{"compound": "AlLaO3", "space_group": "Imma, orthorhombic", "system": "evaluated at temperature T = 300 K", "method": "r2SCAN", "median mean free path of heat carriers [nm]": 4.4, "κ-weighted median phonon speed [km s⁻¹]": 3.7, "thermal-conductivity-weighted median phonon lifetime [ps]": 1.1}
{"compound": "Y2GeO7C", "space_group": "P-1, triclinic", "system": "evaluated at temperature T = 600 K", "method": "r2SCAN", "median mean free path of heat carriers [nm]": 7.9, "κ-weighted median phonon speed [km s⁻¹]": 3.2, "thermal-conductivity-weighted median phonon lifetime [ps]": 2.5}
{"compound": "Ti2FeO5", "space_group": "C2/c, monoclinic", "system": "evaluated at temperature T = 600 K", "method": "r2SCAN+U", "median mean free path of heat carriers [nm]": 10, "κ-weighted median phonon speed [km s⁻¹]": 3.7, "thermal-conductivity-weighted median phonon lifetime [ps]": 2.2}
{"compound": "Nb2CrO6", "space_group": "C2/c, monoclinic", "system": "evaluated at temperature T = 300 K", "method": "r2SCAN+U", "median mean free path of heat carriers [nm]": 31, "κ-weighted median phonon speed [km s⁻¹]": 3.2, "thermal-conductivity-weighted median phonon lifetime [ps]": 8.6}
{"compound": "CuSrP2O7", "space_group": "P21/c, monoclinic", "system": "evaluated at temperature T = 600 K", "method": "r2SCAN", "median mean free path of heat carriers [nm]": 11, "κ-weighted median phonon speed [km s⁻¹]": 3.0, "thermal-conductivity-weighted median phonon lifetime [ps]": 2.6}
{"compound": "BaBAsS4", "space_group": "Pnma, orthorhombic", "system": "evaluated at temperature T = 600 K", "method": "r2SCAN+rVV10", "median mean free path of heat carriers [nm]": 8.0, "κ-weighted median phonon speed [km s⁻¹]": 2.0, "thermal-conductivity-weighted median phonon lifetime [ps]": 3.7}
{"compound": "In2CaP2", "space_group": "R-3m, rhombohedral", "system": "evaluated at temperature T = 600 K", "method": "r2SCAN+rVV10", "median mean free path of heat carriers [nm]": 40, "κ-weighted median phonon speed [km s⁻¹]": 2.5, "thermal-conductivity-weighted median phonon lifetime [ps]": 14}
{"compound": "CrTlP2O7", "space_group": "P21/c, monoclinic", "system": "evaluated at temperature T = 600 K", "method": "r2SCAN+U", "median mean free path of heat carriers [nm]": 0.97, "κ-weighted median phonon speed [km s⁻¹]": 1.6, "thermal-conductivity-weighted median phonon lifetime [ps]": 0.57}